Computed values

Within PBEsol, Fe$_{3}$O$_{4}$ (ferrosoferric oxide) (space group Fd$\bar{3}$m) (at 5 GPa) is found to have a lowest zone-center optical phonon frequency (negative if imaginary) of 172.9 cm^-1.
Ag$_{3}$In$_{2}$GaTe$_{6}$ (space group C2) was studied in SevenNet-0 (machine-learned potential), where its lowest zone-center optical phonon frequency (negative if imaginary) equals 31.15 cm^-1.
CrNi$_{5}$ (space group Cmmm) (on the lattice of WNi5) was studied in MACE-MPA-0 (machine-learned potential), where its lowest zone-center optical phonon frequency (negative if imaginary) equals 146.7 cm^-1.
Within PBEsol, Rb$_{2}$TlSbO$_{4}$ (space group Imm2) (on the lattice of Rb2TlPO4) is found to have a lowest zone-center optical phonon frequency (negative if imaginary) of -40.43 cm^-1, a direction-averaged optical dielectric constant of 4.099 and a polarization-averaged long-wavelength refractive index of 2.025.
Within PBEsol, RhCoP (space group P4/nmm) is found to have a lowest zone-center optical phonon frequency (negative if imaginary) of 113.0 cm^-1.
tetrataenite (NiFe) (+1.5% uniaxial strain along [100]) was studied in HSE06, where its lowest zone-center optical phonon frequency (negative if imaginary) equals 217.4 cm^-1.
Within PBEsol+D3(BJ)-ATM, Al2Se2ClBr (space group Cm) is found to have a lowest zone-center optical phonon frequency (negative if imaginary) of 40.18 cm^-1.
Within r2SCAN, LiCd$_{2}$AlO$_{4}$ (space group I$\bar{4}$2m) (on the lattice of LiZn2AlO4) is found to have a lowest zone-center optical phonon frequency (negative if imaginary) of 102.0 cm^-1, a direction-averaged optical dielectric constant of 3.751, a polarization-averaged long-wavelength refractive index of 1.937 and a birefringence Δn (n$_{e}$ − n$_{o}$) of 0.031.